First-principles data

Q: What does r²SCAN give for ZnGeO3 (zinc metagermanate) (space group C2/c)?
A: The bulk modulus is 103 GPa.

Task: estimate the r²SCAN result for F5 I1 Sc2 (space group P4/mmm).
Answer: bulk modulus 75 GPa

Task: estimate the r²SCAN+rVV10 result for Ag2 Cs1 I3 (space group P2_1).
Answer: bulk modulus 18 GPa

Task: estimate the r²SCAN+rVV10 result for Cu2 Te4 W1 (space group I-42m).
Answer: bulk modulus 26 GPa

Task: estimate the r²SCAN result for Ca6MgO7 (space group R-3).
Answer: bulk modulus 121 GPa

Task: estimate the r²SCAN result for In1 K1 Se5 Zn3 (space group P2_12_12_1).
Answer: bulk modulus 43 GPa

Q: What does r²SCAN give for Ba1 Ge3 Ir1 (space group I4mm)?
A: The bulk modulus is 90 GPa.

Task: estimate the r²SCAN result for Ir1 Ni3 O6 (space group R3).
Answer: bulk modulus 192 GPa